Calculated properties

When YCd4O(BO3)3 (Cm) is calculated with r²SCAN, the total magnetic moment per atom is 0.0 Bohr magnetons per atom.
When NbHS2 (P63/mmc) (temperature: 300, bands: hse06, carriers: holes, doping: 19) is calculated with perturbation theory (r²SCAN), the clamped-ion permittivity ε∞ used for AMSET transport calculations is 9.2.
We ran GGA-PBEsol on Li11Sn4 (Pm-3m) and found that its ρ is 3.33 g/cm^3 and its total density of states (TDOS) at EF is 0.41 per eV per atom.
We ran r²SCAN+rVV10 on SrGaSiH (P3m1) and found that its ρ is 4.19 g/cm^3, its energy relative to the most stable decomposition products is -22 meV/atom and its cohesive energy is 3.56 eV/atom.